First-principles data

* Ni at the Σ13 (510)[001] symmetric tilt grain boundary in bcc Mo, areal solute density 1/0.76 nm⁻²: r2SCAN meta-GGA (remark: this method missed its lab check) segregation energy from a substitutional site in bulk Mo (negative if bound) (most stable site) -1.63 eV
* Pb at the coincidence interface of Mo(001) with TiN(001), one solute atom per 0.79 nm², matched at 8:9 surface cells, rotated by 45°, TiN strained by -0.7% and -0.7%: GGA-PBEsol (remark: not checked against measurements; an idealized interface, with no sites tried inside the TiN) segregation energy from a substitutional site in bulk Mo (negative if bound) (most stable site) -1.74 eV